First-principles data

Crystal, Space group, System, Functional, Result
delafossite AgAlO₂, R3̄m, biaxially strained by -0.8% in the (0001) plane, OFR2, strain-induced change in total energy 1.805 meV/atom; half-trace of the in-plane stress tensor (compression negative) -3.110 GPa
MgSe, R3m, +1% uniaxial strain along [1-100], PET-MAD-S 1.6 (machine-learned potential), strain-induced change in total energy 0.367 meV/atom; σ_uniaxial (tensile > 0) 0.473 GPa